DFT results

crystal	symmetry	system	theory	result
MnCoPd3Ni3	P-4m2	-2% uniaxial strain along [001]	SevenNet-l3i5 (machine-learned potential)	volume 13 Å³/atom
BaCaTi2O6	Pmm2	on the lattice of BaPbTi2O6	DFT (PBEsol)	mean distance to the nearest neighbour 2.034 Å; mean distance from the Ca site to its 8 nearest neighbours 2.589 Å
CdSe	-	sheet	DFT-LDA	energy of formation -0.3 eV/atom
MgZn3Se2Te2	P3m1	-	PBE+rVV10L+U	calculated smallest direct gap 0.900 eV